Simulation summary

Formula  Symmetry  System  Functional  Remark  Result  experimental value
SnCsS3  P-1, #2  (110) face, film 14.4 angstroms in thickness  SevenNet-l3i5+D3(BJ) (machine-learned potential)  -  surface energy per unit area 0.25 J m-2  -
Cu2ZnSnS4  I-42m  Si substituting for Sn, 1 in 4  B3LYP  -  theoretical maximum bandgap in the neighbourhood of the Fermi energy 1.611 eV; theoretical E_LUMO − E_HOMO 1.611 eV  -
Ga2VNb3C2  P3m1, #156  (11-20) face, film 7.7 angstroms in thickness  DFT-HSE06  -  E_vac − E_F 3.54 eV  -
La2AgZn4Ge3  C222  Sn substituting for Ge (4-fold site), 1 in 9  r2SCAN+SOC  -  substitutional energy -0.06 eV  -
PdZr6Te2  P31m, #157  neutral V_Zr (12-fold site), cell size N_atoms = 27  DFT-PBEsol  -  density of states within about 0.4 eV of the Fermi energy 0.800 states/eV per atom  -
Sn2Te3  R-3m  Br substituting for Te (3-fold site), 1 in 21  r2SCAN+rVV10  -  density of states within about 0.4 eV of the Fermi energy 0.452 states/eV per atom  -
Ni2CoRu  R-3m, #166  (10-10) face, film 5.9 angstroms in thickness  DFT-HSE06  doubtful  E_vac − E_F 4.32 eV  -
Rh4Ni5  I4/mmm  (100) surface, 3.9 Å film  DFT-HSE06  doubtful: it includes the strain energy of another functional's geometry  surface energy per unit area 1.94 J m-2  -
Pt2Sn2TaSe10  P-3m1, #164  neutral Sn_Pt, cell size N_atoms = 45  rVV10  -  density of states within about 0.4 eV of the Fermi energy 0.283 states/eV per atom  -
TlSbSe2  P1, #1  -  DFT-HSE06  -  theoretical maximum bandgap in the neighbourhood of the Fermi energy 0.798 eV; theoretical E_LUMO − E_HOMO 0.798 eV  TlSbSe2 (monoclinic, P21): band gap = 0.82 eV (single crystal)
IrCoCuAl  F-43m  -  DFT-HSE06  -  theoretical VBM–CBM gap 0.00 eV  -
chalcopyrite cadmium germanium arsenide  -  N_As, 1 in every 16 substituted  DFT (LDA)  doubtful: it includes the strain energy of another functional's geometry  substitutional energy 0.59 eV  -